rev-vdW-DF2 gives an ordered monolayer of the alkyne C20H38 (R-C≡CH → RCC* + ½ H2, R = octadecyl) on clean TiN(100) surface (remark: not checked against measurements; a small difference, which magnifies errors) a reaction energy ΔE_r per molecule inserted into the monolayer (from 3.20 to 3.74 molecules/nm², negative if downhill) of -1.4 eV and a reaction energy ΔE_r per molecule inserted into the monolayer (from 3.74 to 4.48 molecules/nm², negative if downhill) of -1.9 eV.

LAK on r2SCAN geometries gives a Zn atom (bonded to 4 O; 3.57 Å from the defect) at interstitial H (charge +1; as a hydroxyl; nearest metals Ga at 2.4 Å, Zn at 2.4 Å, Ga at 2.6 Å, Ga at 3.1 Å and Ga at 3.3 Å) in amorphous gallium zinc oxide with an atomic Ga:Zn ratio of 2:1 (remark: such values missed their lab check; a learned potential made the glass) a ⁶⁷Zn NMR quadrupolar coupling parameter C_Q of -28.2 MHz.

vdW-DF2 gives C₅H₅N on bare Ni(100) (not dissociated, surface concentration 1.04E14 cm-2) (remark: the same calculation in r2SCAN+rVV10 missed its lab check) a binding energy to the surface (negative if bound) of -0.90 eV.

r2SCAN with HSE06 band edges gives a Re-on-Ga substitution (Re_Ga) in luzonite Ga0.75Al0.25As in P-43m, #215 (atomically ordered alloy) (remark: a charge may not be stable) a most positive stable charge of 2 e and a lowest thermodynamically stable charge state of -1 e.

HSE06 on r2SCAN geometries predicts that a Ga atom (bonded to 4 O; 2.47 Å from the defect) at an O vacancy with one H 2.9 Å away (charge -1; as H on metal; the missing O was bonded to 3 In; the metals nearest to the vacant site are In at 1.9 Å, In at 1.9 Å, In at 2.0 Å, Zn at 2.9 Å and Ga at 3.5 Å) in amorphous InGaZnO4 generated with a cooling rate of 3 K/ps (remark: such values missed their lab check; a learned potential made the glass; metals trap two of the electrons, and in HSE06 such forms are almost never as stable as charge +1; includes a lasting rearrangement of the glass) has a C_Q(⁷¹Ga) of 27.8 MHz.

PBEsol ΔSCF on r2SCAN+rVV10 geometries gives a C atom (in C9H24N3Zr; bonded to 3 H and N; C-N 1.44 Å; one of 2 alike) of reacted Zr(NEtMe)4 (split into C9H24N3Zr (on O and Si) and C3H8N (on Si)) on dried amorphous SiO2, with strained, exposed Si and 1.4 free OH per nm² (coverage 0.69 per nm²) (remark: not checked against measurements; one small patch, and a learned potential made the glass; the surface is metastable, as it has a lower form; other products may be lower) a shift in C 1s binding energy from C bonded to 3 H and N in gas-phase Zr(NEtMe)4 (mean over 4 atoms) of 0.10 eV.

ωB97X-D3(BJ) predicts that the transition state of the gas-phase silylation MoCl4 + Si2Cl6 → Mo(SiCl3)Cl3 + SiCl4 (triplet path) has a d(Mo–Cl) of the breaking bond of 2.36 Å, a Mayer bond order of the breaking Mo–Cl bond of 0.92, a d(Si–Si) of the breaking bond of 2.87 Å, a Mayer bond order (MBO) of the Si–Si bond being broken of 0.27, a r(Mo–Si) for the bond being formed of 2.55 Å and a Mayer bond order between the bond-forming Mo and Si atoms of 0.66.

PBEsol at r2SCAN's lattice predicts that the P self-interstitial (P_i) in cubic InP in F-43m, #216 (charge -1, C2 symmetry, local vibrational mode: the 2nd highest of 4 found about its light atoms) (remark: may depend on the cell's size and k-points) has a ν_harm of 369 cm-1.

r2SCAN+rVV10//rev-vdW-DF2 gives the elementary step HCOOH* → HCO* + OH* over Ir(111) in the presence of 2.9 preadsorbed PF3 species per nm² (periodic surface cell of 1.03 square nanometres) (remark: not checked against measurements) a reaction energy E_rxn, non-interacting separate adsorbates of 0.00 eV.

rev-vdW-DF2 gives an ordered monolayer of the thiol C6H6S (R-SH → RS* + H*, R = phenyl, H* on a surface anion) on clean GaN(10-10) surface (1-molecule cell, 3.04 molecules/nm²) (remark: this kind of calculation missed its lab check) a ML thickness (top atom of uncoated substrate to top atom of film, leaving out H) of 4.8 Å.

ωB97X-D3(BJ) predicts that the reactant complex of the gas-phase reaction Ru(C2H5)Cp(CO)2 + Si(OH)(OSiH3)3 → Ru(OSi(OSiH3)3)Cp(CO)2 + C2H6 (singlet; second reactant: a molecular model of a lone silanol; surface modeled: silica) has an entropy relative to the separated reactants at 298 K and 1 bar of -205.2 J/(mol K) and an overall charge on the first reactant's atoms by Hirshfeld (stockholder) partitioning of 0.10 e.

r2SCAN-D4/SMD//B3LYP-D4 predicts that the breaking of the In-N bond in a cluster model of InN, In(OH)2(H2O)-NHIn(OH)2(H2O), by HF with H3O⁺ participation in the aqueous phase (pathway with the new ligand coordinating to the metal first, 3 additional explicit waters, preformed etchant complex at 1 mol/L) (remark: this method missed its lab check; the metal has fewer neighbors than in many solids, so may react far more easily than its film; the metal may hold too few waters; ωB97M-V's barriers on metals are below measured ones; forms with a further bridge, which can be much lower, were left out) has a largest free energy barrier at 25 °C measured from the reactants or any preceding minimum of 73.2 kJ/mol and a decadic logarithm of the Eyring–Polanyi rate per bond in s⁻¹ at 25 °C with the pre-formed etchant complex at 1 mol dm⁻³ of 0.0.

r2SCAN meta-GGA gives a 2D SnGeSeTe sheet with the SnS prototype structure, Ge and Te on the upper face and Sn and Se on the lower face (polar displacement along the zigzag axis, polar-form lattice) (remark: not checked against measurements) an energy referenced to the polar state of 157.74 meV per 4-atom cell.

r2SCAN+rVV10 predicts that a single Mn adatom at a B step (with a triangular microfacet) of Mg(0001) (remark: this method missed its lab check on metal adatoms) has an E_ad at the lower side of the step edge (isolated-atom reference, negative = stable) of -2.258 eV.

transition-state theory on PBEsol gives a single Co adatom on Mo-substituted Cu(111) (Mo in 1/4 of the top layer) (remark: not checked against measurements; a lower route may have been missed; functionals disagree on its spin; the added element's arrangement is assumed) a hop frequency per pathway in the easiest direction at 25 °C of 91000 s⁻¹, a hop frequency per pathway in the easiest direction at 100 °C of 2.9e+06 s⁻¹, a hop frequency per pathway in the easiest direction at 250 °C of 1.5e+08 s⁻¹ and a hop frequency per pathway in the easiest direction at 400 °C of 1.3e+09 s⁻¹.

r2SCAN+rVV10 predicts that anion-substituted WZ Al0.75Sc0.25N ([P] = 2.08% of anions) (σ = 0, Al36Sc12PN47 SQS (one configuration), homogeneous P reversal, wurtzite → h-BN-like → inverted wurtzite) (remark: this method missed its lab check; real films switch at far lower fields) has an intrinsic E_c from the steepest slope of the path (forward) of 19.2 MV/cm and an intrinsic coercive field from max. dE/dP along the path, backward switching of 18.6 MV/cm.

DFT (PBEsol) gives diffusion of the pair of substitutional In and a vacancy on Ni sites along the Σ3 (112)[1-10] symmetric tilt grain boundary in CsCl-type NiAl (remark: not checked against measurements) an E_segr vs the same defect in bulk NiAl (<0 = bound) of -1.14 eV.

HSE06 hybrid DFT gives an O vacancy near the interface of SiO2 on Si0.75Ge0.25(001) strained to Si (5.7 Å into the amorphous SiO2 from interface 1, total charge 0, reaction: Si-Si + NH3 → Si-NH2 + H-Si) (remark: one path at one site in one model; an end point may not be fully relaxed; may include a change elsewhere in the stack; not checked against measurements) a transition-state energy relative to the isolated neutral site and gas-phase NH3 of 0.92 eV and a final-state energy relative to the isolated neutral site and gas-phase NH3 of -1.29 eV.

harmonic transition-state theory on RPBE//rev-vdW-DF2 predicts that the reaction Al(iPr-amd)Cl2* → Al(iPr-amd)Cl* + Cl* on Al/Cu-terminated η2-CuAl(001) (axes b < c < a) (iPr-amd: N,N'-diisopropylacetamidinate) (remark: the reactant is unbound in this method, so this means little) has a log10 of the forward rate constant in s⁻¹ at 200 °C of 12.6, a log10 of the forward rate constant in s⁻¹ at 300 °C of 12.6 and a log10 of the forward rate constant in s⁻¹ at 400 °C of 12.6.

r2SCAN meta-GGA gives an O atom (bonded to 2 In and 1 Zn at 1.97 to 2.13 Å) in amorphous indium zinc oxide with an atomic In:Zn ratio of 1:3 (pristine, quenched model 6) (remark: such values missed their lab check; a learned potential made the glass) a nuclear quadrupole coupling constant C_Q of ¹⁷O of 2.87 MHz and an electric field gradient asymmetry parameter of 0.64.

PBEsol on r2SCAN geometries gives zinc interstitial in amorphous La2O3 (defect charge +2, E_F at mid-gap, mean over cells (lowest-energy site in each)) (remark: not checked against measurements; a learned potential made the glass; the glass settled further in some cells) a dissolution energy relative to bulk Zn of -0.34 eV and a solution energy relative to a free Zn atom of -1.92 eV.

CCSD(T)//ωB97X-D3(BJ) gives gaseous W(CO)4 (name: tetracarbonyltungsten) (remark: not checked against measurements) an ionization energy without geometry relaxation of 8.26 eV, an ionization energy (adiabatic) of 8.14 eV, a vertical EA of 1.78 eV and a vertical electron detachment energy of the anion of 2.03 eV.

r2SCAN meta-GGA predicts that Ag in Fm-3m, #225 (fully relaxed (111)[-1-12] shear deformation) (remark: past the first instability in r2SCAN) has a length of the most stretched Ag–Ag bond at 14% shear strain of 3.042 Å, a length of the most stretched Ag–Ag bond at 17.5% shear strain of 3.095 Å, a length of the most stretched Ag–Ag bond at 21% shear strain of 3.151 Å, a length of the most stretched Ag–Ag bond at 24.5% shear strain of 3.211 Å, a length of the most stretched Ag–Ag bond at 28% shear strain of 3.271 Å and a length of the most stretched Ag–Ag bond at 31.5% shear strain of 3.333 Å.

DD-PBE0 on HSE06 geometries predicts that a Fe-on-Ga substitution next to a Ge-on-Ga substitution (Fe_Ga–Ge_Ga) in β-Ga2O3 in C2/m, #12 (charge 0, spin 2, on the Ga site with 4 O at a mean 1.84 Å and the Ga site with 6 O at a mean 2.00 Å, about C1 symmetry, nucleus: O with 3 Ga at 1.85 to 2.06 Å and 1 Fe at 2.09 Å, 2.09 Å from the atom with the most spin, mean of 2 alike) has an isotropic ¹⁷O HFCC of -9.38 MHz, a ¹⁷O anisotropic HFCC A_aniso (A∥ = A_iso + 2A_aniso) of -1.78 MHz and a ∫(ρ↑ − ρ↓) dV over the atom's Voronoi cell of 0.040 electrons.

LAK on r2SCAN geometries gives a Ga atom (neighbours O at 1.85, 1.86, 1.87 and 1.87 Å; nearest metal In at 3.03 Å; 4.89 Å from the defect) at an O vacancy holding one H (charge 0; as H on metal; the missing O was bonded to 2 In and 1 Ga; nearest metals Ga at 1.8 Å, In at 2.4 Å, In at 2.5 Å, Ga at 3.1 Å and Zn at 3.2 Å) in amorphous indium gallium zinc oxide with an atomic ratio of In:Ga:Zn = 3:1:2 (remark: a learned potential made the glass; it may ionize in a larger cell; this form is never the stable one in HSE06) a s-projected atomic spin population (PAW sphere) of 0.005 electrons, a n_p↑ − n_p↓ within the atomic PAW sphere of 0.004 electrons and a d-orbital spin population in the atom's PAW sphere of 0.001 electrons.

RPBE//rev-vdW-DF2 gives the reaction AlH(CH3)2* → AlH(CH3)* + CH3* on Al-terminated RuAl(100) precovered with 2.5 (EtCp) per nm² (periodic surface cell of 1.61 square nanometres) (remark: the barrier may be too high, as the path starts above the reactants' lowest state; the layer rearranges into a higher form than its reference, and a lower one may exist; the search may have missed a lower arrangement of the layer; the barrier may be too low, as DFT didn't follow the whole path) an E_TS − E(gas-phase reactant) of 2.09 eV.

B2GP-PLYP-D3(BJ)//ωB97X-D3(BJ) gives the gas-phase dissociative electron ionization of MoCl5(thf) with loss of Cl⁺, leaving neutral MoCl4(thf) and 2 outgoing electrons (thf: tetrahydrofuran) (remark: not checked against measurements) a thermochemical threshold at 0 K of 14.87 eV.

ωB97M-V/C-PCM//B3LYP-D4 predicts that HF attack on a SiF3-Ge(SiH3)3 cluster representing SiGe with Si–Ge bond rupture in aqueous medium (3 added explicit waters, c(etchant) = 1 mol/L, along the associative path) (remark: this method missed its lab check) has a free energy of the pre-reaction complex with respect to the isolated reactants at 25 °C of 32.0 kJ/mol, a G(first intermediate, adduct) − G(separated reactants) at 25 °C of 19.3 kJ/mol, a G(TS2) − G(separated reactants) for the Si–Ge bond-breaking step at 25 °C of 80.4 kJ/mol, a ΔG(IM2) relative to isolated reactants (bond cleaved, new group on central atom, T = 25 °C) of 68.3 kJ/mol and a ΔG(separated reactants → product complex) at 25 °C of -61.2 kJ/mol.

HSE06 on r2SCAN geometries gives BAs in F-43m (in uniaxial strain normal to (111), lateral lattice held) (remark: on a coarse k-mesh that may miss the band edges) a bandgap at the r2SCAN peak stress of 1.12 eV.

LC-ωPBE-D3(BJ)/SMD//B3LYP-D4 predicts that the aqueous oxidation of the Si-H bond of Si-H on the dimer of a nine-atom cage cut from Si(100) and capped with H (a cluster model of silicon) by ClO⁻ (microsolvated by 3 additional H2O, c(etchant) = 1 mol/L, oxidation in multiple steps) (remark: this method missed its lab check) has a free energy of the pre-reaction complex with respect to the isolated reactants at 25 °C of 29.9 kJ/mol, a Gibbs free energy of the first transition state (Si-O bond formation) relative to the separated reactants at 25 °C of 55.5 kJ/mol, a relative Gibbs energy of the intermediate adduct (25 °C, separated reactants taken as zero) of 59.7 kJ/mol, a Gibbs energy of the second transition state relative to the separated reactants, H–O forms, Si–H breaks and O–Cl breaks, 25 °C of 115.5 kJ/mol and a ΔG(separated reactants → product complex) at 25 °C of -359.3 kJ/mol.

LC-ωPBE-D3(BJ)/SMD//B3LYP-D4 predicts that the aqueous cleavage of the Si-Si bond of SiH3-SiH3 (a cluster model of silicon) by water (1 further explicit water, in pure water, direct path with no adduct) (remark: this method missed its lab check) has a largest free energy barrier at 25 °C measured from the reactants or any preceding minimum of 169.0 kJ/mol and a log10 k (Eyring, per bond, k in s⁻¹, 25 °C, pure water) of -16.8.

r2SCAN meta-GGA gives an O atom (bonded to 4 Zn at 1.95 to 2.06 Å) in amorphous gallium zinc oxide with an atomic Ga:Zn ratio of 1:1 (pristine, quenched model 7) (remark: such values missed their lab check; a learned potential made the glass) a nuclear quadrupole coupling constant C_Q of ¹⁷O of -1.40 MHz and an electric field gradient asymmetry parameter of 0.84.